First-principles data

Q: What does r2SCAN+rVV10 with HSE06 band edges give for the NbRh3 (110) [Pm-3m]/calcium sulfide (100) [Fm-3m] interface, coincidence cell 2 (remark: this method failed a lab check: a barrier's change between two metals on one substrate)?
A: The n-type SBH is 0.603 eV and the p-type SBH is 2.79 eV.

Task: estimate the r2SCAN+rVV10 with HSE06 band edges result for the TiRu (100) [Pm-3m]/magnesium antimonate (100) [P42/mnm] interface (remark: this method failed a lab check: a barrier's change between two metals on one substrate).
Answer: n-type SBH -0.230 eV and p-type SBH 3.50 eV

Task: estimate the r2SCAN+rVV10 with HSE06 band edges result for P63/mmc Be(0001) on 4H SiC(10-10) (remark: this method failed a lab check: a barrier's change between two metals on one substrate).
Answer: n-type SBH 1.46 eV and p-type SBH 1.68 eV

Q: What does r2SCAN+rVV10 with HSE06 band edges give for Ta(110) on HfO2(210) (polar orthorhombic hafnia structure)?
A: The n-type SBH is 1.92 eV.

Q: What does r2SCAN+rVV10 with HSE06 band edges give for the aluminum (100) [Fm-3m]/strontium titanate (100) [Pm-3m] interface (remark: this method failed a lab check: a barrier's change between two metals on one substrate)?
A: The n-type SBH is 0.248 eV and the p-type SBH is 3.09 eV.

Q: What does r2SCAN+rVV10 with HSE06 band edges give for Fm-3m Ir(100) on I41/a BaWO4(001) (remark: this method failed a lab check: a barrier's change between two metals on one substrate)?
A: The n-type SBH is 2.12 eV and the p-type SBH is 4.10 eV.

Q: What does r2SCAN+rVV10 with HSE06 band edges give for Zn(0001) on Al2O3(0001) (corundum structure)?
A: The n-type SBH is 5.14 eV.

Task: estimate the r2SCAN+rVV10 with HSE06 band edges result for the Ru7B3 (10-10) [P63mc]/lead chloride (001) [Pnma] interface (remark: this method failed a lab check: a barrier's change between two metals on one substrate).
Answer: n-type SBH 1.35 eV and p-type SBH 2.90 eV

Task: estimate the r2SCAN+rVV10 with HSE06 band edges result for the iridium oxide (110) [P42/mnm]/barium titanate (100) [P4mm] interface (remark: this method failed a lab check: a barrier's change between two metals on one substrate).
Answer: n-type SBH 1.26 eV and p-type SBH 2.02 eV

Task: estimate the r2SCAN+rVV10 with HSE06 band edges result for P-6m2 NbN(10-10) on Pm-3m KTaO3(100) (remark: this method failed a lab check: a barrier's change between two metals on one substrate).
Answer: n-type SBH -0.200 eV and p-type SBH 3.63 eV

Task: estimate the r2SCAN+rVV10 with HSE06 band edges result for the titanium disulfide/α-In2Se3 monolayer (octahedral indium down) junction (remark: this method failed a lab check: a barrier's change between two contacts, against spectra).
Answer: n-type SBH 0.475 eV and p-type SBH 1.06 eV

Task: estimate the r2SCAN+rVV10 with HSE06 band edges result for the Co2FeAl (100) [Fm-3m]/lithium oxide (111) [Fm-3m] interface (remark: this method failed a lab check: a barrier's change between two metals on one substrate).
Answer: n-type SBH 3.25 eV and p-type SBH 3.42 eV

Q: What does r2SCAN+rVV10 with HSE06 band edges give for the vanadium ditelluride/platinum diselenide monolayer junction (remark: this method failed a lab check: a barrier's change between two contacts, against spectra)?
A: The n-type SBH is 0.817 eV and the p-type SBH is 0.924 eV.

Q: What does r2SCAN with HSE06 band edges give for the vanadium/In2AsP (001) contact (remark: this method failed a lab check: a barrier's change between two contacts on one III–V crystal; this method failed a lab check: a barrier's change between two nitrides or other such compounds on Si or Ge)?
A: The n-type SBH is 0.150 eV and the p-type SBH is 0.601 eV.

Q: What does r2SCAN+rVV10 with HSE06 band edges give for the copper (110) [Fm-3m]/zirconia (101) [P42/nmc] interface, coincidence cell 2 (remark: this method failed a lab check: a barrier's change between two metals on one substrate)?
A: The n-type SBH is 1.38 eV and the p-type SBH is 4.31 eV.
Experimentally, Cu on ZrO2 has a Schottky barrier for electrons of 3.25 eV (ALD film on (100) Si, internal photoemission).

Q: What does r2SCAN+rVV10 with HSE06 band edges give for Os(0001) on SrSnO3(001) (orthorhombic perovskite structure)?
A: The n-type SBH is 0.419 eV.